Q: What does RPBE ΔSCF on r2SCAN+rVV10 geometries give for a surface Ta atom (bonded to 5 N and H, and to C of the adsorbate; 0.7 Å below the adsorbate-free surface's top heavy atom; one of 2 alike) beside intact adsorbed AlMe3 on bare cubic TaN(100), distorted (coverage 0.65 per nm²) (remark: its lab check passed, but had no case like this; the thin slab distorts; the surface is metastable, as it has a lower form; the slab is probably too thin, so it may be 0.4 eV off)?
A: The ΔEB(Ta 4f7/2) relative to the substrate line is -0.11 eV.

Q: What does PBEsol ΔSCF on r2SCAN+rVV10 geometries give for a Ta atom (in a molecule with no bond to the surface; bonded to 5 N) of intact adsorbed Ta(NMe2)5 on amorphous SiO2 with 4.1 OH groups/nm² (adsorbate coverage of 0.69 per nm²) (remark: not checked against measurements; one small patch, and a learned potential made the glass; the surface is metastable, as it has a lower form; at best metastable, as a reacted form is lower; less sure for a transition metal in a compound)?
A: The core-level Ta 4f7/2 binding-energy shift (relative to Ta bonded to 5 N in gaseous Ta(NMe2)5) is 0.04 eV.